First-principles data

DFT (r2SCAN) predicts that the neutral point defect Al_Pt in tetragonal PtNi3Al4 intermetallic in P4/mmm, No. 123 (32-site supercell) has a density of states within about 0.4 eV of the Fermi energy of 0.365 states/eV per atom.

DFT (PBE) gives tetragonal hafnium nickel silicide (HfNi2Si2) in I4/mmm, No. 139 a volume per atom of 13.7 Å3/atom.

DFT (LDA) gives the neutral point defect V_O (site 4 of 8) in monoclinic ordered ZnGa0.5Al1.5O4 in Cm, No. 8 (28-atom supercell, referenced to the pure elements) an E_form of 4.13 eV.

DFT (r2SCAN) gives trigonal hafnium titanium nitride (HfTi2N3) in P-3m1, No. 164 a density of states within about 0.4 eV of the Fermi energy of 0.364 states/eV per atom.

PBE+D3(BJ) gives a nanosheet of monoclinic MoReS2Te2 in Cm, No. 8 (1L) (remark: doubtful) an E_vac − E_F of 4.02 eV.

DFT (PBEsol) predicts that Sn substituting for Ti in Hf2ZrTiN4 in P2/m (1 in 4) (remark: doubtful: it includes the strain energy of another functional's geometry) has a substitutional energy of 6.64 eV.

r²SCAN+rVV10 gives a nanosheet of rhombohedral antimony trisulfide in R-3m, No. 166 (2L) a computed lowest direct bandgap of 0.618 eV. In experiments on bulk Sb2S3 (Pnma), the smallest direct gap is 1.72 eV (single crystal, optical absorption).

DFT (PBEsol) predicts that the (100) surface plane of monoclinic indium aluminum oxide (InAlO3) in C2/m, No. 12 (film 18.9 angstroms in thickness) has an E_vac − E_CBM of 4.19 eV.

PET-OMat-S (machine-learned potential) gives alpha-quartz silica(0001) (film 5.5 angstroms in thickness) a surface formation energy of 2.23 J m-2. When SiO2 (quartz, P3121) is measured, the mean surface energy is 0.78 J/m² (powder).

PET-OMAD-S (machine-learned potential) predicts that the point defect Ge_As (site 3 of 8) in monoclinic As4P in Cm, No. 8 (site fraction 1/24) (remark: doubtful: it includes the strain energy of another functional's geometry) has a substitutional energy of 0.01 eV.

rVV10 gives monoclinic MnNiCl2Br2 in C2/m, No. 12 a bulk modulus K of 26 GPa.

DFT (PBEsol) predicts that the (110) surface plane of monoclinic Ni3Sn2Bi2 intermetallic in C2/m, No. 12 (film 3.9 angstroms in thickness) has a density of states within about 0.2 eV of the Fermi energy of 0.688 states/eV per atom.

rSCAN gives a (001) surface slab of aluminum (approximately 10 Å thick, with Ag on the outermost Al sites) (remark: doubtful) a density of states within about 0.2 eV of the Fermi energy of 0.432 states/eV per atom.

DFT (LDA) predicts that orthorhombic Hf5ZrNi3Pt3Ge6 in Pmm2, No. 25 (remark: doubtful: it includes the strain energy of another functional's geometry) has a ΔH_f of -0.91 eV/atom.

DFT (PBE) predicts that the point defect Mo_Ta in trigonal tantalum disilicide in P3112, No. 151 (site fraction 1/9) has a density of states within about 0.4 eV of the Fermi energy of 0.300 states/eV per atom.

DFT (PBE) predicts that rhombohedral ordered In0.5Ga0.5AlO3 in R32, No. 155 has a volume per atom of 10.2 Å3/atom.

DFT (PBEsol) gives rhombohedral ScLaBiFeO6 in R3, No. 146 (remark: not the ground state; doubtful) an electron band mass of 2.79 mₑ.

EAM (force field) gives the (11-20) surface plane of hexagonal ZrTi2 intermetallic in P-6m2, No. 187 (film 4.7 angstroms in thickness) a surface formation energy of 1.29 J m-2.

PBE0 gives a neutral As vacancy in Al3P2As in P3m1 (24-atom cell) (remark: doubtful) a computed maximum gap around the Fermi energy of 0.911 eV, a cell spin magnetic moment of 0.500 Bohr magnetons and a highest spin magnetic moment among all atomic sites of 0.040 Bohr magnetons.

SevenNet-0 (machine-learned potential) gives the point defect Ga_Nb in hexagonal ordered Ta0.5Nb0.5SeTe in P-6m2, No. 187 (site fraction 1/4) (remark: doubtful: it includes the strain energy of another functional's geometry) a substitutional energy of 2.28 eV.

DFT (r2SCAN) gives the point defect F_O (site 3 of 8) in monoclinic hafnium titanium vanadium oxide (Hf2TiVO8) in Pm, No. 6 (site fraction 1/16) (remark: doubtful: it includes the strain energy of another functional's geometry) a substitutional energy of -0.20 eV.

PBE+D3(BJ) gives rhombohedral ordered InAs0.6Sb0.4(11-20) in R3m, No. 160 (film 6.6 angstroms in thickness) (remark: doubtful: it includes the strain energy of another functional's geometry) a surface formation energy of 0.58 J m-2.

DFT (PBEsol) gives Sc2InN3 in Immm a ΔH_f of -1.32 eV/atom.

DFT (PBE) gives the point defect Bi_Se in hexagonal WVS2Se2 in P-6m2, No. 187 (site fraction 1/8) (remark: doubtful: it includes the strain energy of another functional's geometry) a substitutional energy of 1.69 eV.